{"compound": "Mo at the coincidence-site-lattice interface Rh(111)/bcc Ta(110)", "system": "lowest-energy site, 1 solute atom per 0.75 nm², 6:5 coincidence of surface unit cells, 19.5° in-plane rotation, Ta strained by -0.4% and -2.4%", "method": "r2SCAN", "remark": "an idealized interface, with no sites tried inside the Ta", "shortest Mo-Rh distance from the solute [angstrom]": 2.61, "Bader partial charge of the Mo impurity atom [e]": 1.07, "site volume of the Mo solute from Voronoi tessellation [Å3]": 13.6}